Calculated properties

Ba₂Sb (space group I4/mmm, no. 139) / optB88-vdW (remark: doubtful) / density of electronic states g(E) within roughly 0.2 eV on either side of the Fermi level: 0.612 states/eV per atom